Simulation summary

| compound | space group | system | method | remark | result |
|---|---|---|---|---|---|
| GaIn₂Zr | I4/mmm, tetragonal | - | DFT (r2SCAN) | - | density of states N(E) averaged over approximately E_F ± 0.2 eV 0.285 states/eV per atom; average v_F 7.678 10⁵ m/s; Drude plasma energy ħω_p averaged over directions 4.852 eV; basal-plane Drude plasma energy ħω_p 4.981 eV; c-axis Drude plasma frequency 4.582 eV; (ρλ)_avg over directions 17.86 10⁻¹⁶ Ω m² |
| Hg₂Cd₄S₃Se₃ | Cm, monoclinic | - | HISS | - | hole conductivity effective mass (directional harmonic mean) 0.334 m₀ |
| GaZnIrSr | R3m, rhombohedral | - | PET-OMat-S (machine-learned potential) | - | lowest zone-centre optic mode frequency (negative when imaginary) 70.87 cm⁻¹ |
| CuAcF₆ | C2/m, monoclinic | under 7.5 GPa | hybrid DFT (HSE06) | - | net spin moment 0.00 μB/atom |
| MgTiIrPt | I-4m2 | - | OFR2 | - | density of states N(E) averaged over approximately E_F ± 0.2 eV 0.290 states/eV per atom; average v_F 6.343 10⁵ m/s |
| CuRhZrSc | F4̄3m, cubic | under biaxial strain of +2.25% in the (001) plane | hybrid DFT (HSE06) | - | lowest zone-centre optic mode frequency (negative when imaginary) 56.93 cm⁻¹ |
| AuCrS2 | R-3m | +2% biaxial strain in the (10-10) plane | hybrid DFT (HSE06) | - | lattice strain perpendicular to the (101̄0) planes -1.756 % |
| RuGa2 | P4/mmm | - | PET-OMat-S (machine-learned potential) | - | bulk elastic modulus 118 GPa |
| SnZnNa₂SeTe₃ | Cm, monoclinic | - | DFT (r2SCAN) | - | average Na-site bond length (4 nearest neighbors) 3.000 Å |
| Cs₃SO₄Br | P4̄3m, cubic | - | hybrid DFT (HSE06) | - | lowest zone-centre optic mode frequency (negative when imaginary) -44.07 cm⁻¹ |
| BiY₂O₂ | I4/mmm, tetragonal | under biaxial strain of -2.4% in the (100) plane | DFT (r2SCAN) | doubtful | strain energy per atom 7.570 meV/atom |
| Y5AsSb4 | I4/mmm | - | DFT-PBEsol | - | elastic constant C33 169.0 GPa; elastic constant C44 24.02 GPa; VRH Poisson's ratio 0.260; polycrystalline P-wave velocity 4.448 km s⁻¹; polycrystalline transverse sound velocity 2.534 km s⁻¹; Debye temperature (elastic) 277.3 K |